DFT results

We ran r2SCAN meta-GGA on Cu2C3N3H3I2 in No. 36 and found that its hole effective mass along the b axis is 1.9 m_0, its effective hole mass along the crystallographic c axis is 2.2 m_0 and its hole effective mass along a is 2.5 m_0. We ran r2SCAN meta-GGA on Yb4Os7Ge6 in No. 229 and found that its density of electronic states at εF is 0.77 per eV per atom.